Simulation summary

## Ag2F (P-3m1), (10-10) surface plane, 10.0 Å film
MS2 results
density of states within about 0.2 eV of the Fermi energy: 0.102 states/eV per atom

## ScSe, (001)-oriented slab, about 8 Å thick, with Mn for the outermost Sc
PBEsol results
density of states within about 0.2 eV of the Fermi energy: 0.391 states/eV per atom
spin polarisation near the Fermi level: -50.65 %
highest spin magnetic moment among all atomic sites: 4.039 μ_B

## hcp Hf, (10-10) surface plane, 8.2 Å film
r2SCAN results
density of states within about 0.2 eV of the Fermi energy: 1.281 states/eV per atom

## rock salt ScC (Fm-3m), (001) surface plane, 13.9 Å film
BLYP results
density of states within about 0.2 eV of the Fermi energy: 0.790 states/eV per atom

## PtNiTe2 (R3m), (11-20) surface plane, 5.8 Å film
LDA results
density of states within about 0.2 eV of the Fermi energy: 0.761 states/eV per atom

## In2Ga (I4/mmm)
WC results
density of states within about 0.2 eV of the Fermi energy: 0.395 states/eV per atom
average Fermi velocity: 11.44 10⁵ m/s

## ZrSi2-type HfGe2, (001) surface plane, 5.6 Å film
LDA results
density of states within about 0.2 eV of the Fermi energy: 0.497 states/eV per atom

## CoPd2Ni (Pmm2), (110) surface plane, 6.4 Å film
PBEsol results
density of states within about 0.2 eV of the Fermi energy: 1.335 states/eV per atom
spin polarisation near the Fermi level: -71.30 %
highest spin magnetic moment among all atomic sites: 2.009 μ_B

## Ta2SnSe6 (C2/m), atomically thin sheet, 1 layer
LDA results
density of states within about 0.2 eV of the Fermi energy: 0.325 states/eV per atom

## HfTa2C3 (Immm), (001) surface plane, 19.2 Å film
r2SCAN results
density of states within about 0.2 eV of the Fermi energy: 0.258 states/eV per atom

## CSi3 (R3m), (11-20) surface plane, 4.9 Å film
PBE results
density of states within about 0.2 eV of the Fermi energy: 0.358 states/eV per atom

## NiPt (P-6m2), (11-20) surface, 9.5 Å film
vdW-DF-cx results
density of states within about 0.2 eV of the Fermi energy: 1.703 states/eV per atom
spin polarisation near the Fermi level: -65.10 %
highest spin magnetic moment among all atomic sites: 0.839 μ_B

## V (Im-3m), (110) surface plane, 8.5 Å film
PBEsol results
density of states within about 0.2 eV of the Fermi energy: 1.623 states/eV per atom

## hcp Zr, (0001) surface plane, 15.4 Å film
PBE results
density of states within about 0.2 eV of the Fermi energy: 1.333 states/eV per atom

## Zr2SiGe (Pmn21)
r2SCAN results
density of states within about 0.2 eV of the Fermi energy: 0.219 states/eV per atom

## ScVAl2 (Pmmm), (110) surface plane, 4.6 Å film
PBE results
density of states within about 0.2 eV of the Fermi energy: 0.893 states/eV per atom